Q: What does rev-vdW-DF2 give for TlSc2AsS2 [P-3m1]?
A: The formation energy from the elements is -1.46 eV per atom.

Task: estimate the r²SCAN result for Ca2Pd2Cd [Immm].
Answer: formation energy from the elements -0.68 eV per atom